1. clean (010)-oriented NiSi surface (Pnma convention, b shorter than a and c), surface Ni atom (bonded to H and 4 Si, and to Si of the adsorbate; 0.2 Å above the adsorbate-free surface's top heavy atom; one of 2 alike) beside intact adsorbed Si2H6, adsorption density 0.89 nm⁻²: PBEsol ΔSCF on r2SCAN+rVV10 geometries (remark: its lab check passed, but had no case like this; the thin slab distorts; the surface is metastable, as it has a lower form; at best metastable, as a reacted form is lower) ΔEB(Ni 2p3/2) relative to the substrate line -0.24 eV